| Formula | System | Method | Remark | Result |
|---|---|---|---|---|
| OH-terminated α-cristobalite SiO₂(101) with 4.9 single Si-OH groups per nm² | band of the antisymmetric deformation of CH3 bonded to Al (4 modes per cell) at the reacting site after the step Hf-O-H* + AlMe3 → Hf-O-AlMe2* + CH4 (earlier: HfCl4 binds at O-H and loses Cl as HCl, then H2O replaces the grafted group's Cl with OH, releasing HCl (three times)), supercell cross-section 1.6 nm² | GGA-PBEsol | not checked against measurements; the product may have lower forms; rough, from few k-points | sum of the two in-plane components of the infrared intensity per cell 2.8 km/mol |
| dimerized Si(100) slab (2×1 reconstruction, one terminal H per dimer atom) | band of the rock of CH3 bonded to C (mixed with the rock of CH2 bonded to two C; twist of CH2 bonded to two C; one mode per cell) at the reacting site after the step Si-H* + Ru(EtCp)(dmpd) → Si-Ru(EtCp)* + Hdmpd (dmpd = 2,4-dimethylpentadienyl), supercell cross-section 1.2 nm² | GGA-PBEsol | not checked against measurements; the product may have lower forms | surface-normal component of the infrared intensity per cell 0.1 km/mol |
| β-Si3N4(0001) with 6.0 NH2 and 6.0 NH per nm² | band of the symmetric C-H stretch of CH2 bonded to two C (mixed with the C-H stretch of CH2 bonded to two C; one mode per cell) at the reacting site after the step Ru(chd)(CO)3 → Ru(chd)(CO)2* + CO (chd = 1,3-cyclohexadiene), 1.5 nm² cell | r²SCAN+rVV10 | not checked against measurements; the product may have lower forms | surface-normal component of the infrared intensity per cell 0.5 km/mol |